First-principles data

EuRh₂ in #227 (-3.6% equibiaxial strain in (001)) was studied in PBEsol+SOC, where its DOS near EF (about ±0.2 eV) equals 2.434 states/eV per atom, its maximum site-projected spin moment equals 6.352 μ_B and its largest single-atom μ_orb (magnitude) equals 0.665 μ_B.

CuMoFe₂Pt₄ in #123 ((001)-plane biaxial strain: +1.5%, cell clamped out of plane) was studied in HSE06, where its DOS near EF (about ±0.2 eV) equals 0.402 states/eV per atom, its DOS spin polarization near EF equals -20.95 %, its maximum site-projected spin moment equals 3.568 μ_B, its total energy per atom referenced to zero strain equals 10.14 meV per atom and its average in-plane stress (σxx + σyy)/2 (tensile > 0) equals 6.981 GPa.

Within PBEsol, Cu₄GeTe₅ in #166 (remark: doubtful) is found to have a DOS near EF (about ±0.2 eV) of 0.525 states/eV per atom.

Within v2-sregTM, Ru₂HfVN₄ in #160 (fixed Al₂HfVN₄ cell) is found to have a DOS near EF (about ±0.2 eV) of 0.399 states/eV per atom.

Within HSE06, HfCu₄Zn in #216 is found to have a DOS near EF (about ±0.2 eV) of 0.107 states/eV per atom.

Within PBEsol, Hf₄MnFe₃ in #123 (4 GPa) is found to have a DOS near EF (about ±0.2 eV) of 0.602 states/eV per atom and a maximum site-projected spin moment of 0.000 μ_B.

W₃Si₄ in #139 was studied in rev-vdW-DF2, where its DOS near EF (about ±0.2 eV) equals 0.174 states/eV per atom.

NbS2 in R-3m (+2.4% biaxial strain in the (0001) plane, other dimensions held) was studied in rev-vdW-DF2, where its DOS near EF (about ±0.2 eV) equals 0.710 states/eV per atom and its average vF equals 3.920 10⁵ m/s.

Within AM05+SOC, CrRuFe₂ in #123 (remark: doubtful) is found to have a DOS near EF (about ±0.2 eV) of 1.175 states/eV per atom, a maximum site-projected spin moment of 1.259 μ_B and a largest single-atom μ_orb (magnitude) of 0.038 μ_B.

Within SCAN, Cu₃AsS₄ in #215 (+2% equibiaxial strain in (111)) is found to have a DOS near EF (about ±0.2 eV) of 0.339 states/eV per atom.

Within TPSS, TaMo₇ in #123 is found to have a DOS near EF (about ±0.2 eV) of 0.526 states/eV per atom.

LaMo₂Si₂C in #123 was studied in vdW-DF-cx, where its DOS near EF (about ±0.2 eV) equals 0.502 states/eV per atom.

Mo₂Ni₂Ge₃Si in #6 was studied in LDA, where its DOS near EF (about ±0.2 eV) equals 0.628 states/eV per atom.

Within r²SCAN, Ti₂InN in #194 (ε_[1-100] = -2.4%, uniaxial) is found to have a DOS near EF (about ±0.2 eV) of 0.483 states/eV per atom, a total energy per atom referenced to zero strain of 6.400 meV per atom and a uniaxial stress (tension positive) of -6.190 GPa.

Nb3Cr2Mo3 in Immm (on the lattice of Nb3W2Mo3) was studied in PBEsol, where its DOS near EF (about ±0.2 eV) equals 0.598 states/eV per atom.

Within r²SCAN+SOC, Sr₂Pt₃LiSb₄ in #115 is found to have a DOS near EF (about ±0.2 eV) of 0.364 states/eV per atom.